Calculated properties

Calculations on a free-standing wurtzite (P6_3mc) AlN(10-10) slab with 6 cation layers (1 La_Al in a bare 3×2 cell of 92 Å², dopants in the first cation layer) with LDA on r²SCAN+rVV10 geometries (remark: not checked against measurements) yield a solution energy (taking up rock-salt LaN and giving off wurtzite AlN) of -1.253 eV per La and a doping-induced change in the vacuum level difference (dopant-side surface minus opposite surface) of -1.04 eV.